According to DFT (r2SCAN), the (10-11) facet of copper oxide Cu15O8 (space group R-3m) (slab: large) has an adsorption energy of H2O by r2SCAN of -0.79 eV, an adsorption energy of NH3 by r2SCAN of -1.24 eV and an adsorption energy of H2O less that of NH3 by r2SCAN of 0.45 eV.
At the DFT (r2SCAN) level, RbZnGaSb2O8 (space group P42/m) shows a density of 6.02 g/cm³, an energy above competing phases of 16 meV/atom and a cohesive energy of 4.28 eV/atom.
According to r2SCAN+rVV10, the zinc indium niobium nitride Zn2InNbN4 (space group I-42m) has a formation energy of -0.52 eV/atom.
At the r2SCAN+U level, the aluminum molybdenum oxide Al3MoO6 (space group R3) shows a bulk modulus of 234 GPa.
According to DFT (r2SCAN), Ge31As12 (space group R32) has a volume of 26.6 Å³/atom.
At the DFT (r2SCAN) level, the Mn-Ir-Pd compound Mn3Ir3Pd2 (space group P4mm) shows a largest atomic moment of 3.86 μB, a magnetisation of 0.00 T, a size of the spin polarisation at Fermi level of 0.00 % and a lead of parallel spins over the best other order of -246.6 meV per magnetic atom.
According to DFT (r2SCAN), the strontium magnesium hafnium sulfide SrMgHf2S6 (space group C2/m) has a bulk modulus of 45 GPa.
At the DFT (r2SCAN) level, the magnesium chromium oxide MgCr2O7 (space group R-3m) shows a formation energy of -2.03 eV/atom.
According to r2SCAN+rVV10, SnGeTe2 (space group Pm) has a bulk modulus of 35 GPa.
According to DFT (r2SCAN), In2Ge2S5 (space group Pna21) has a shear modulus of 12 GPa and a Young's modulus of 31 GPa.
According to DFT (r2SCAN), the tantalum iridium germanide TaIrGe (space group Pnma) has a density of 15.98 g/cm³, an energy above competing phases of 212 meV/atom, a cohesive energy of 6.78 eV/atom and a states at Fermi level of 0.18 per eV per atom.
According to DFT (r2SCAN), the tantalum cadmium carbide Ta2CdC (space group P-3m1) has a density of 13.04 g/cm³, an energy above competing phases of 71 meV/atom, a cohesive energy of 6.60 eV/atom and a states at Fermi level of 0.31 per eV per atom.